{"compound": "orthorhombic ScNbGa2", "space_group": "#47", "method": "DFT-LDA", "computed electronic band gap [eV]": 0.00}
{"compound": "ThFe2", "space_group": "Fd-3m", "system": "at 12 GPa", "method": "r²SCAN+rVV10", "computed electronic band gap [eV]": 0.00}
{"compound": "CaMgPt6O8", "space_group": "Pm-3", "method": "TPSS", "computed electronic band gap [eV]": 0.00}
{"compound": "tetragonal CrTi3ZrN5", "space_group": "#107", "system": "-0.8% isotropic strain within the (001) plane", "method": "HSE", "computed electronic band gap [eV]": 0.00}
{"compound": "MgZnO2", "space_group": "P3m1", "system": "-0.5% uniaxial strain along [1-100]", "method": "GW (G₀W₀@LDA)", "computed electronic band gap [eV]": 3.64, "expt.": "Mg0.5Zn0.5O (alloy): band gap = 4.5 eV (film, metastable solid solution)"}
{"compound": "6H-SiC", "system": "-2% isotropic strain within the (0001) plane", "method": "GFN1-xTB (tight binding)", "computed electronic band gap [eV]": 2.16, "expt.": "unstrained SiC (6H, P63mc): band gap = 3.0 eV (298 K)"}
{"compound": "LaGe", "space_group": "Pnma", "system": "on the lattice of LaSi", "method": "WC", "computed electronic band gap [eV]": 0.00, "expt.": "unstrained LaGe (Pnma): band gap = 0 eV (metallic, no gap)"}
{"compound": "tetragonal Sn2ZnO3", "space_group": "#129", "system": "at p = 1 GPa", "method": "HSEsol", "remark": "doubtful: the step to a band edge, which was taken from another method's bands, may not hold here", "computed electronic band gap [eV]": 0.00}
{"compound": "BaSrZrTiO6", "space_group": "Pmmm", "method": "GGA-PBEsol", "computed electronic band gap [eV]": 2.22}
{"compound": "trigonal LaAgOSe", "space_group": "#156", "method": "HSE", "computed electronic band gap [eV]": 0.92}
{"compound": "rutile TiO2", "space_group": "P42/mnm", "system": "+2% uniaxial strain along [001]", "method": "PW91", "computed electronic band gap [eV]": 1.83, "expt.": "unstrained TiO2 (rutile, P42/mnm): band gap = 3.0 eV (direct)"}
{"compound": "trigonal ordered Hg0.5Zn0.5Se", "space_group": "#156", "method": "GGA-PBE", "computed electronic band gap [eV]": 0.00}